DFT results

clean Ge(001)-2×1, reaction Si (second layer) + Ge (top layer) → Si (top layer) + Ge (second layer) (direct exchange between the top two layers; the two bonded atoms swap places directly, with no adatom or vacancy to help), 2.56 nm² cell
functional: transition-state theory on RPBE//r2SCAN+rVV10
remark: not checked against measurements
log10 of the rate constant of crossing the barrier in s⁻¹ (300 °C): 1.2
log10 of the rate constant of crossing the barrier in s⁻¹ (400 °C): 3.1
log10 of the rate constant of crossing the barrier in s⁻¹ (500 °C): 4.4

Mo(CO)6(ads) → Mo(CO)5(ads) + CO(ads) on Mo(321)
functional: RPBE//rev-vdW-DF2
remark: no saddle, as the path falls straight to the products
energy of the proposed path's top above the adsorbed reactant: 0.20 eV
energy of the proposed path's top relative to the gas-phase reactant: -2.20 eV

the gas-phase reaction Ge(NCO)4 → Ge(NCO)3 + NCO
functional: a collision-limit estimate on CCSD(T)//PBE0-D3(BJ)
remark: not checked against measurements
log10 of an upper bound on the high-pressure rate constant in s⁻¹ (200 °C): -25.6
log10 of an upper bound on the high-pressure rate constant in s⁻¹ (300 °C): -17.7
log10 of an upper bound on the high-pressure rate constant in s⁻¹ (400 °C): -12.1

BCl$_{3}$/a-HfO$_{2}$ with 6.7 surface OH groups per nm², adsorbed without dissociation, 0.84/nm²
functional: RPA@PBEsol//r2SCAN+rVV10
remark: not checked against measurements; one small patch, and a learned potential made the glass; a bond of the surface opens
adsorption energy (negative if bound): -1.98 eV

unsupported 6-cation-layer ZrO$_{2}$ (110) slab cleaved from the tetragonal P42/nmc phase, H$_{2}$O adsorbed on both surfaces at 4 per 26 Å² each, indexed to lattice parameters 3.6, 3.6 and 5.2 Å
functional: r2SCAN+rVV10
remark: not checked against measurements
change from the bulk in the spacing between cation layers 1 and 2 (counted from the surface, mean of both faces): 0.0 %
change from the bulk in the spacing between cation layers 2 and 3 (counted from the surface, mean of both faces): -0.2 %
change from the bulk in the spacing between cation layers 3 and 4 (counted from the surface, mean of both faces): 0.1 %

Cl-for-O substitution in amorphous In-Ga oxide with 1 In to every 1 Ga, charge -1, as a chloride ion, with two electrons trapped near it, with Cl bonded to In at 2.55 Å, Ga at 2.57 Å, In at 2.62 Å
functional: r²SCAN
remark: a learned potential made the glass; in a larger cell the conduction band may take its electrons
highest harmonic wavenumber of the defect's atoms, with the host held: 239 cm-1
Bader charge of that Cl: -0.64 e

V_O near the a-HfO$_{2}$/a-InGaZnO$_{4}$ interface, 1.0 Å into the amorphous InGaZnO4 from interface 1, total charge 0, reaction: the O vacancy + H2 → 2 H on its cations
functional: r²SCAN
remark: one path at one site in one model; an end point may not be fully relaxed; not checked against measurements
forward barrier: 0.95 eV
reverse barrier: 0.52 eV
reaction energy (final less initial state): 0.43 eV

β-Si$_{3}$N$_{4}$(0001) substrate with reactive-site densities of 6.0 NH$_{2}$/nm² and 6.0 NH/nm², reaction N-H* + AlMe2Cl → N-AlMeCl* + CH4 (first ligand exchange), 1.50 nm² surface cell
functional: transition-state theory on r2SCAN+rVV10
remark: this method missed its lab check on barriers
log10 of the rate of crossing the barrier in s⁻¹ (from the gas at 1 Torr, per free site, 400 °C): 2.6
log10 of the rate constant of crossing the barrier in s⁻¹ (from the adsorbed state, 100 °C): -4.1
log10 of the rate constant of crossing the barrier in s⁻¹ (from the adsorbed state, 200 °C): -0.4
log10 of the rate constant of crossing the barrier in s⁻¹ (from the adsorbed state, 300 °C): 1.9
log10 of the rate constant of crossing the barrier in s⁻¹ (from the adsorbed state, 400 °C): 3.6

antiperovskite AlY$_{3}$C, crystal structure from r2SCAN
functional: PBEsol + Boltzmann transport with a constant relaxation time
remark: the same calculation in r2SCAN missed its lab check on Hall coefficients for a constant mean free path; its Fermi surface is small, so slight doping could change this greatly
ordinary weak-field Hall coefficient at 295 K (negative if electron-like): -315 ×10⁻¹⁰ m³/C

doubly H-occupied O vacancy in amorphous indium gallium zinc oxide (In:Ga:Zn = 2:1:3), avg. over sites
functional: HSE06 (relaxed in HSE06)
remark: a learned potential made the glass; not checked against measurements; the RPA puts such levels lower in energy
transition level below conduction band (+2/0): -0.70 eV
transition level below conduction band (+2/0, after any downhill hop at each charge): -0.68 eV

ion-pair production in the gas phase (e + SiH$_{2}$I → SiHI⁺ + H⁻ + e)
functional: ωB97M-V//ωB97X-D3(BJ)
remark: not checked against measurements
thermochemical threshold energy at 0 K: 10.43 eV

a parallel bilayer of boron phosphide on MoS2 with its upper layer shifted 7/12 of the cell's long diagonal from AbA Ab stacking, sites lettered from the bottom, anions in capitals, strained to a common lattice, AbA Bc is at 1/3
functional: r2SCAN+rVV10
remark: not checked against measurements
energy relative to AbA Bc stacking: 33.26 meV per unit cell
interlayer spacing between the facing atomic planes: 3.593 Å
electrostatic potential step (vacuum above minus below): 173.5 mV

wurtzite Al0.67Sc0.33N with Zn on 4.17% of the cation sites and Ti on 4.17% of the cation sites, stress-free, one quasi-random Al28Sc16Ti2Zn2N48 cell
functional: LDA
longitudinal sound speed along c at open circuit: 8.13 km/s

anatase TiO$_{2}$ supercell of 8 formula units with 2 Ti replaced by Gd and 1 O vacancy, stress-free P1 structure, lowest-energy arrangement identified
functional: r2SCAN+rVV10
remark: not checked against measurements; the anatase cell is probably only metastable; the anatase cell is partly reconstructed
mean bond length of Ti: 1.889 Å
effective coordination number of Ti: 4.7
mean bond length of Gd: 2.356 Å
effective coordination number of Gd: 7.3

the aqueous equilibrium [Sn(OH)2(H2O)4]²⁺ ⇌ [Sn(OH)3(H2O)3]⁺ + H⁺
functional: ωB97M-V/C-PCM//B3LYP-D4 with no outer waters and a literature proton hydration energy
remark: the same calculation in ωB97M-V/SMD missed its lab check
pKa at 25 °C: -12.7

the gas-phase reaction GaMe2(NC4H8) → GaMe2 + NC4H8, NC4H8: pyrrolidino
functional: ωB97M-V//PBE0-D3(BJ)
remark: not checked against measurements
bond dissociation enthalpy at 298 K: 325.5 kJ/mol
Gibbs energy of reaction at 298 K and 1 bar: 273 kJ/mol
Gibbs energy of reaction at 500 K and 1 bar: 235 kJ/mol
Gibbs energy of reaction at 700 K and 1 bar: 197 kJ/mol